Formula & Space group & Functional & Remark & ω$_{max}$(Γ) [cm-1] \\
\hline
Ru$_{3}$Mn & P4/mmm, #123 & PET-OMat-S (machine-learned potential) & without LO-TO splitting & 238 \\
Mo$_{2}$W & P$\bar{3}$m1, #164 & r2SCAN & without LO-TO splitting & 242 \\
FePd$_{2}$AgO$_{4}$ & C2/m, #12 & CHGNet 0.3.0 (machine-learned potential) & without LO-TO splitting & 549 \\
NiPtSi$_{2}$ & P4mm, #99 & PET-OMat-S (machine-learned potential) & without LO-TO splitting & 393 \\